PET-MAD-S 1.6 (machine-learned potential) run on Ag (space group Fm-3m), +1.5% shear strain between [110] and [001] finished: energy relative to the unstrained structure = 0.501 meV/atom, σ_shear = 0.630 GPa
DFT (LDA) run on delafossite CuGaO2 (space group R-3m), +3.6% uniaxial strain along [0001], other dimensions held finished: energy relative to the unstrained structure = 21.35 meV/atom, uniaxial stress (+ tensile, − compressive) = 17.02 GPa
optB88-vdW run on rhombohedral antimony (space group R-3m), -1% equibiaxial strain in (0001) finished: energy relative to the unstrained structure = 1.867 meV/atom, mean biaxial stress (tension positive) = -0.908 GPa
MACE-MPA-0 (machine-learned potential) run on rhombohedral germanium telluride, +1.6% biaxial strain in (0001), no Poisson relaxation finished: energy relative to the unstrained structure = 4.187 meV/atom, mean biaxial stress (tension positive) = 1.429 GPa
MACE-MPA-0 (machine-learned potential) run on Ti-Ga compound Ti2Ga (space group P63/mmc), -3% equibiaxial strain in (0001) finished: energy relative to the unstrained structure = 32.53 meV/atom, mean biaxial stress (tension positive) = -11.31 GPa
PBE+D3 run on zinc-blende AlP (space group F-43m), +2.4% biaxial strain in the (001) plane, other dimensions held finished: energy relative to the unstrained structure = 13.42 meV/atom, mean biaxial stress (tension positive) = 4.147 GPa
PBE+D3(BJ) run on antifluorite rubidium sulfide (space group Fm-3m), +0.8% equibiaxial strain in (001) finished: energy relative to the unstrained structure = 0.458 meV/atom, mean biaxial stress (tension positive) = 0.271 GPa
DFT (r2SCAN) run on delafossite CuRhO2, +0.8% equibiaxial strain in (0001) finished: energy relative to the unstrained structure = 0.933 meV/atom, mean biaxial stress (tension positive) = 1.825 GPa